Computed values

- MgAu2TiGe2 [R3m], Sb substituting for Ge (4-fold site), 12.5% Sb: GGA-PBE (remark: doubtful) total spin moment ms of the cell 0.049 μ_B, maximum atom-resolved spin moment 0.008 μ_B